First-principles data

an α-In2Se3-type monolayer of In2Se3 at the transition state of uniform reversal with its dipole opposite to the polar form's (the polar form is taken with its fourfold metal below and sixfold above, in an applied vertical field D/ε0, positive upward, atoms held fixed) was studied in PBEsol (remark: not checked against measurements), where its ΔE relative to the polar state at 2 V/nm equals 7.94 meV per 5-atom cell.